Calculated properties

Formula	Symmetry	Case	Functional	Density of states within about 0.2 eV of the Fermi level [states/eV per atom]
tetragonal Zr2TaGe2 (100)	P4/mbm, no. 127	film thickness 6.9 Å	WC	1.069